First-principles data

lanthanum palladium gold silicide LaPdAuSi2 (space group #119) by DFT (r2SCAN) → ρλ along the worst axis 16.3 ×10⁻¹⁶ Ω m²
Sc2NbRu3 (space group Cmmm) by DFT (r2SCAN) → ε″ (interband, 0.5 eV) 20, ε″ (interband, 0.75 eV) 19, ε″ (interband, 1 eV) 10, ε″ (interband, 1.25 eV) 13, ε″ (interband, 1.5 eV) 23, ε″ (interband, 2 eV) 28